YGa2 on top of Si(111) was studied in r2SCAN with HSE06 band edges (remark: this method failed its lab check), where its electron barrier height equals 0.07 eV and its hole barrier height equals 1.05 eV.
Pnma LaRhO3(001) on Pnma SrZrO3(001) was studied in r2SCAN+rVV10 with HSE06 band edges, where its valence band discontinuity ΔE_v (positive if higher in the film) equals 1.76 eV and its conduction band discontinuity ΔE_c (positive if higher in the film) equals -1.40 eV.
the Ta2Se3(10-1) [P21/m]/RbO(001) [Immm] interface was studied in r2SCAN+rVV10 (remark: this method failed a lab check: work of separation), where its separation work equals 0.46 J m⁻².
Within r2SCAN with HSE06 band edges, LaZn on top of GaN(10-10) (remark: this method failed its lab check) is found to have an electron barrier height of 1.02 eV and a hole barrier height of 2.13 eV.
the TaO1.52N0.65/GaN heterojunction was studied in r2SCAN with hybrid band edges (remark: a learned potential made the glass; this method failed a lab check: barrier for electrons), where its conduction-band offset ΔE_c (insulator minus the semiconductor) equals 0.545 eV.
Within r2SCAN+rVV10, the Ir3Si(001) [I4/mcm]/BaSe(100) [Fm-3m] interface (remark: this method failed a lab check: work of separation) is found to have a separation work of 1.59 J m⁻².
Within r2SCAN+rVV10, the RbTbS2(10-14) [R-3m]/Ta2O5(100) [C2/c] interface is found to have a separation work of 0.68 J m⁻², a minimum distance across the interface d_min of 2.37 Å and a potential step due to the interface dipole of -1.00 eV.
Within r2SCAN+rVV10 with HSE06 band edges, the BaGeO3(001) [P212121]/AlInAs2(001) [P-4m2] [zincblende (100)] interface is found to have a valence band discontinuity ΔE_v (positive if higher in the film) of -3.52 eV and a conduction band discontinuity ΔE_c (positive if higher in the film) of 0.59 eV.